formula	symmetry	system	functional	remark	result
OH-terminated amorphous HfO2 (6.7 OH nm⁻²)	-	tetrakis(dimethylamido)hafnium adsorbed on a full inhibitor layer of chlorotrimethylsilane (bound by SiMe3Cl + H* → SiC3H9* + HCl; 2.5 per nm²), less one molecule per cell,, lateral cell area 1.19 nm², under 10 Pa of gas	transition-state theory on rev-vdW-DF2//r²SCAN+rVV10	not checked against measurements; one patch of a glass that a learned potential made; with estimated vibrations	log10 θ_mol,eq (fractional, non-reactive) at 250 °C -7.3
AlN	No. 186	periodically ordered alloy containing 1 Y_Al per 2 Al lattice sites, WZ, AlYN2 cell, P3m1, net charge 0, full Y (0001) planes, pure shear on the (10-10)[-12-10] slip system, other σij relaxed	r²SCAN	on a k-mesh that may miss the band edges	calculated energy gap between the highest occupied and lowest unoccupied states at 14% shear strain (vanishing if the guest species supplies carriers) 2.15 eV; calculated energy gap between the highest occupied and lowest unoccupied states at 15.7% shear strain (vanishing if the guest species supplies carriers) 2.12 eV; calculated energy gap between the highest occupied and lowest unoccupied states at 17.5% shear strain (vanishing if the guest species supplies carriers) 2.10 eV; calculated energy gap between the highest occupied and lowest unoccupied states at 21% shear strain (vanishing if the guest species supplies carriers) 2.01 eV
non-crystalline InGaZnO4 formed by cooling at 3 kelvin per picosecond	-	Zn atom (bonded to 4 O; 3.76 Å from the defect) at interstitial H (charge +1; as a hydroxyl; nearest metals Zn at 2.3 Å, Ga at 2.4 Å, In at 2.5 Å, In at 2.8 Å and Zn at 3.0 Å)	r²SCAN	not checked against measurements; a learned potential made the glass; includes a lasting rearrangement of the glass; without the cell's charged background, about 0.2 eV higher per unit of positive charge; with the core hole its sign may differ	Zn 1s XPS binding energy shift (initial-state approximation) referenced to the mean of all Zn sites in the defect-free film 0.31 eV; initial-state contribution to the Zn 1s binding energy shift, referenced to the same atom with no defect present 0.06 eV
amorphous Ga-Zn oxide (Ga:Zn = 1:5)	-	Zn atom (neighbours O at 1.92, 1.97, 2.01 and 2.06 Å; nearest metal Zn at 2.76 Å; 4.6 Å from the defect) at an O vacancy (charge +1; the missing O was bonded to 1 Ga and 2 Zn; nearest metals Ga at 1.7 Å, Zn at 1.9 Å, Zn at 2.0 Å, Ga at 3.1 Å and Zn at 3.2 Å)	LAK on r²SCAN geometries	not checked against measurements; a learned potential made the glass; the isotropic part lacks core polarization; this form is never the stable one in HSE06	A_iso(⁶⁷Zn) 7.4 MHz; ⁶⁷Zn hyperfine tensor eigenvalue closest to zero 6.3 MHz; ⁶⁷Zn HFC tensor principal value of intermediate magnitude 6.7 MHz; ⁶⁷Zn hyperfine principal value (largest in magnitude) 9.1 MHz
pristine Co(0001)	-	MoO2Br2 adsorbed, supercell area of 0.84 nm²	RPBE//r²SCAN+rVV10	not checked against measurements; the adsorbed molecule has a nearly broken bond	molecular adsorption energy, E(surface + molecule) − E(surface) − E(molecule) -0.68 eV
low-cristobalite SiO2(101) with 4.9 single silanol groups per square nanometre	-	reaction O-Hf(NEtMe)3* + H2Se → O-Hf(NEtMe)2(SeH)* + HNEtMe (co-reactant's ligand exchange; following O-H* + Hf(NEtMe)4 → O-Hf(NEtMe)3* + HNEtMe; the grafted Hf is bonded to one O and one OH of the surface), surface supercell of 1.63 nm²	ωB97M-V//r²SCAN+rVV10	r2SCAN+rVV10 missed its lab check on barriers; a lower path may exist; includes a rearrangement after desorption	overall kinetic barrier for reaction and desorption (largest cumulative climb between any state and a later one) 0.76 eV
gas-phase reaction InMe2F → InMe2 + F	-	-	PBE0-D3(BJ)	-	d_reactant(In-F), leaving ligand 1.982 angstrom; overall Wiberg-Mayer bond order between the leaving ligand and the rest of the complex 0.59; inverse compliance constant of the breaking bond 281 N/m; q_Bader(leaving ligand) in the reactant -0.77 e; De to unrelaxed fragments 520 kJ mol⁻¹
surface reaction ZnI(ads) + H(ads) → Zn(ads) + HI(ads) on Cu(111)	-	-	RPBE//rev-vdW-DF2	this method puts whole depositions too far uphill	ΔE_rxn (species adsorbed separately) 1.71 eV
non-crystalline HfSiO4	-	reaction Si-O + H2O → Si-OH + H-O of one molecule with one Si-O bond, single typical site: bond length 1.62 Å, Si under attack with 4 O neighbors, departing O with 2 Si neighbors and a bond angle of 133°	r²SCAN+rVV10	barely checked against measurements; a learned potential made the glass; probably about 0.2 eV too low, to judge by coupled cluster on molecules; the search is unsure in glasses with a metal	E(TS) − E(free molecule) − E(empty glass) 1.33 eV; activation energy Ea from the lowest-energy pre-reaction state at the bond 1.79 eV
fluorine substituting for oxygen in amorphous indium gallium oxide with In:Ga = 2:1	-	O site, originally CN = 3 with r(O–Ga) = 1.85, 1.87 Å and r(O–In) = 2.30 Å	r²SCAN	a learned potential made the glass; not checked against measurements; one site in one model; may include the glass's own relaxation; in a larger cell the conduction band may take its electrons	transition level (+/-) below Ec -1.41 eV
amorphous InGaZnO_x (In/Ga/Zn molar ratio 10/1/1)	-	O atom (bonded to 3 In and 1 Zn; 3.27 Å from the defect) at an O vacancy holding one H (charge +1; as H on metal; the missing O was bonded to 4 In; nearest metals In at 2.2 Å, In at 2.2 Å, In at 2.3 Å, In at 2.3 Å and In at 3.4 Å)	HSE06 on r²SCAN geometries	such values missed their lab check; a learned potential made the glass	C_Q (e²qQ/h) of ¹⁷O 2.37 MHz
O vacancy in the vicinity of the a-InGa3Zn2O8/a-Al2O3 interface	-	1.7 Å into the amorphous InGa3Zn2O8 from interface 2, total charge +2, reaction: H in the O vacancy + H on a nearby anion → the vacancy + H2	r²SCAN + transition-state theory with a kT/h prefactor	one path at one site in one model; may include a change elsewhere in the stack; the reactants have a lower arrangement; not checked against measurements	log10 of the zero-point-energy-corrected forward reaction frequency in Hz (s⁻¹) at 125 °C 10.5; log10 of the zero-point-energy-corrected forward reaction frequency in Hz (s⁻¹) at 400 °C 11.7
gas-phase ion-pair formation e⁻ + SiEtF2 → SiF2⁻ + C2H5⁺ + e⁻	-	-	ωB97M-V//ωB97X-D3(BJ)	not checked against measurements	thermochemical threshold at 0 K 9.25 eV
hexagonal ZnO	No. 186	Mn substituting for Zn at a prismatic stacking fault (PSF) on (11-20), fault vector 1/2[1-101], defect charge q = 0	PBEsol on r²SCAN geometries	not checked against measurements	segregation energy at the site closest to the fault plane (negative = bound) -0.078 eV
OH-terminated amorphous TiO2 (4.1 OH nm⁻²)	-	reaction O-H* + Mo(NMe2)4 → O-Mo(NMe2)3* + HNMe2 (Mo(NMe2)4 = tetrakis(dimethylamido)molybdenum), lateral cell area 1.46 nm², under 10 Pa of gas	transition-state theory on r²SCAN+rVV10	not checked against measurements; one patch of a glass that a learned potential made	Ea for desorption of the gaseous product (Arrhenius, 250 °C) 0.82 eV; log10 of the pre-exponential of the product desorption step in s⁻¹ at 250 °C 18.5; base-10 logarithm of the product desorption rate constant in s⁻¹ at 250 °C 10.6
SiO2 on (11-20) 4H-SiC	-	O atom (bonded to 1 C at 1.37 Å and 1 Si at 1.66 Å with an angle of 114°; bonded to the added C; 2.8 Å into the amorphous SiO2 from the interface) at interstitial C (charge +2; 3.9 Å into the amorphous SiO2 from the interface) in a stack	PBEsol ΔSCF on HSE06 geometries	atoms' shifts narrowly missed their lab check; one small model of the interface; includes a wider rearrangement of the stack; not converged with the cell's size	O 1s BE shift (reference: mean peak position inside the amorphous SiO2, defect absent) 0.80 eV; initial-state contribution to the O 1s core-level shift relative to the mean line position inside defect-free amorphous SiO2 1.27 eV; core-hole relaxation contribution to the O 1s chemical shift vs. the defect-free a-SiO2 interior average -0.47 eV
elementary step CH2CH* → C2H2* + H* on the Si-terminated (011) surface of IrSi (axes b < a < c)	-	-	RPBE//rev-vdW-DF2	not checked against measurements	ΔE_rxn (species adsorbed separately) 0.33 eV
oxygen vacancy defect in a monoclinic-phase HfO2(010) capacitor with top and bottom TiN(001) electrodes and 3.7 more oxygen atoms per nm²	-	within the monoclinic HfO2 layer, d = 6.7 Å from the electrode's outermost plane, interface 1, 3 Hf neighbours, 9.4×10¹³ cm^-2	HSE	one site in one model; includes a wider rearrangement of the stack; a lone defect's would differ; not checked against measurements	defect formation energy at the electrode Fermi level, referenced to O2 molecules 5.69 eV; ΔE for O scavenging from this site into an inner N site of the electrode, displaced N towards or into the interface (negative if favourable) 6.71 eV; O scavenging energy, site to pre-existing electrode N vacancy (negative if favorable) 1.88 eV; relocation energy of oxygen from this site to the nearest interface (negative if favorable) 3.53 eV
gaseous MoF3(NH2)⁻	-	quartet, anion of: amidotrifluoromolybdenum	r²SCAN-D4//ωB97X-D3(BJ)	the doublet is spin-contaminated, so the true gap may differ much	electronic energy difference E(doublet) − E(quartet) 0.30 eV
gas-phase reaction PH2(OEt) → PH + EtOH	-	-	transition-state theory on CCSD(T)//PBE0-D3(BJ)	not checked against measurements; the products need a change of spin	lg(k∞/s⁻¹) at T = 200 °C -15.9; lg(k∞/s⁻¹) at T = 300 °C -10.7; lg(k∞/s⁻¹) at T = 400 °C -7.0
protolytic cleavage of a ligand from TiCl4 by HN(CH3)2 yielding Ti(N(CH3)2)Cl3 and HCl in the gas phase	-	-	PBE0-D3(BJ)//ωB97X-D3(BJ)	the same calculation in ωB97M-V missed its lab check on transition metals' reaction enthalpies	enthalpy of reaction at 298 K 27.4 kJ mol⁻¹
(0001) face of ruthenium with 25% of its hcp hollows filled by oxygen in a 2×2 superstructure	-	surface Ru atom (bonded to O and 9 Ru, and to C of the adsorbate; 1.1 Å below the adsorbate-free surface's top heavy atom; one of 2 alike) beside reacted RuCpEt(CO)2 (split into C7H5O2Ru (on Ru) and C2H5 (on Ru)), at a coverage of 0.99/nm²	PBEsol ΔSCF on r²SCAN+rVV10 geometries	its lab check passed, but had no case like this; other products may be lower	EB(Ru 3d5/2) (EF = 0, calibrated to one experimental line) 280.18 eV; ΔEB(Ru 3d5/2) relative to the substrate line 0.19 eV
gaseous As(OH)	-	name: hydroxoarsenic	ωB97M-V//ωB97X-D3(BJ)	not checked against measurements	ionisation energy (vertical) 8.49 eV; adiabatic ionization potential 8.32 eV; VEA 0.69 eV; EA_adiab 0.80 eV; VDE (anion) 0.89 eV
undercoordinated In with one dangling bond, two bonds to As and one to O near the interface of Al2O3-capped, In-terminated InAs(001)	-	0.7 Å into the InAs from interface 2, the lower cation-terminated (001) face of InAs against Al2O3, total charge 0, reaction: In• + H2 → In-H + H	HISS	one path at one site in one model; the released atom ends up bonded, not free; not checked against measurements	ETS relative to neutral DB + H2(g) 2.13 eV; ΔEFS vs. DB⁰ + H2(g) 2.04 eV; reaction energy for infinitely separated reactants and products 1.93 eV